DFT results

1. reaction MoCp(CO)2(NO)* → Mo(CO)2(NO)* + (Cp)* on Mo(110) precovered with 6.8 O per nm², 1.75 nm² cell: r2SCAN+rVV10//rev-vdW-DF2 (remark: the same calculation in rev-vdW-DF2 missed its lab check on clean surfaces' barriers; DFT didn't follow the whole path; the saddle is mainly another motion than the bond's breaking) energy of the transition state relative to the gas-phase reactant -2.42 eV
2. the reaction Ir(C2H4)2(Cp)* → Ir(C2H4)2* + (Cp)* on Ir(211) precovered with 7.7 O per nm², 1.82 nm² cell: rev-vdW-DF2 (remark: this method missed its lab check on clean surfaces' barriers; the barrier may be too high, as the path starts above the reactants' lowest state; a lower path may have been missed; any barrier to entering the layer is left out; DFT didn't follow the whole path) energy of the transition state relative to the gas-phase reactant -0.68 eV